Ba₂Cu₂AsSbF₂ (space group P4mm), (001)-plane biaxial strain: -1.2%
functional: hybrid DFT (HSE06)
average DOS within approximately ±0.2 eV of the Fermi level: 0.239 states/eV per atom

ordered Cd₀.₈Hg₀.₂O (space group C2/m), (001)-plane biaxial strain: +3.6%
functional: DFT (r2SCAN)
remark: doubtful: the average over energy may be far from the value at the Fermi level itself, and can even change the other way
average DOS within approximately ±0.2 eV of the Fermi level: 0.165 states/eV per atom

Cd-Al compound Cd₂Al (space group Immm)
functional: DFT (PBEsol)
average DOS within approximately ±0.2 eV of the Fermi level: 0.343 states/eV per atom
⟨v_F⟩: 12.44 10⁵ m/s
Voigt–Reuss–Hill shear modulus: 13.86 GPa
E_VRH: 38.74 GPa
polycrystalline Poisson's ratio ν (Hill average): 0.397
longitudinal sound velocity v_l (polycrystalline): 3.401 km/s

NpAsTe (space group P4/nmm), under uniaxial strain of +3% in the [001] direction
functional: hybrid DFT (HSE06)
average DOS within approximately ±0.2 eV of the Fermi level: 0.678 states/eV per atom
degree of spin polarisation around E_F: 79.92 %
maximum site-projected spin moment: 3.355 Bohr magnetons

Co-Pt-Ni-Ga compound CoPtNiGa (space group P4/nmm)
functional: DFT (PBEsol)
average DOS within approximately ±0.2 eV of the Fermi level: 0.954 states/eV per atom
degree of spin polarisation around E_F: -60.49 %
maximum site-projected spin moment: 1.199 Bohr magnetons

titanium niobium carbide TiNb₃C₄ (space group Pmm2), with the lattice vectors of TiNb₃B₄
functional: vdW-DF3-opt1
average DOS within approximately ±0.2 eV of the Fermi level: 0.464 states/eV per atom

iron aluminum germanide FeAlGe (space group I4mm)
functional: DFT-LDA
average DOS within approximately ±0.2 eV of the Fermi level: 0.276 states/eV per atom
⟨v_F⟩: 4.201 10⁵ m/s
degree of spin polarisation around E_F: 51.53 %
maximum site-projected spin moment: 1.138 Bohr magnetons
total-energy difference E − E_P4/nmm: 78.22 meV/atom

calcium nickel oxide CaNiO₂ (space group P4/mmm)
functional: DFT (PBEsol)
average DOS within approximately ±0.2 eV of the Fermi level: 0.594 states/eV per atom
⟨v_F⟩: 2.481 10⁵ m/s
degree of spin polarisation around E_F: -53.26 %
maximum site-projected spin moment: 0.367 Bohr magnetons

Hf-Ir-Au compound HfIrAu (space group Cmcm)
functional: OFR2
average DOS within approximately ±0.2 eV of the Fermi level: 0.462 states/eV per atom

iron nickel arsenide FeNi₅As (space group P4/mmm)
functional: LAK
average DOS within approximately ±0.2 eV of the Fermi level: 0.513 states/eV per atom
degree of spin polarisation around E_F: -35.59 %
maximum site-projected spin moment: 3.394 Bohr magnetons

niobium boride Nb₃B₄ (space group Immm), under uniaxial strain of +2.4% in the [100] direction
functional: DFT (PBEsol)
average DOS within approximately ±0.2 eV of the Fermi level: 0.288 states/eV per atom
energy difference ΔE with respect to the unstrained lattice: 8.930 meV/atom
uniaxial normal stress (compression negative): 11.61 GPa

neodymium iron cobalt oxide Nd₂FeCoO₆ (space group P4/mmm), under an applied pressure of 15 GPa
functional: DFT (PBEsol)
remark: doubtful: the cells may be in different spin or electronic states, so their differences needn't come from the stated change
average DOS within approximately ±0.2 eV of the Fermi level: 1.103 states/eV per atom
degree of spin polarisation around E_F: 28.51 %

ordered InAs₀.₅Sb₀.₅ (space group P4/nmm), initial symmetry P4/nmm
functional: hybrid DFT (HSE06)
remark: doubtful
average DOS within approximately ±0.2 eV of the Fermi level: 0.276 states/eV per atom

tungsten molybdenum oxide W₂MoO₆ (space group P3̄1m)
functional: hybrid DFT (HSE06)
remark: doubtful: the average over energy may be far from the value at the Fermi level itself, and can even change the other way
average DOS within approximately ±0.2 eV of the Fermi level: 0.208 states/eV per atom

WInOBr₄ (space group C2/m)
functional: BEEF-vdW
average DOS within approximately ±0.2 eV of the Fermi level: 0.838 states/eV per atom

ordered In₀.₈Ga₀.₂Sb (space group R3̄m), under an applied pressure of 3 GPa
functional: DFT-LDA
average DOS within approximately ±0.2 eV of the Fermi level: 0.562 states/eV per atom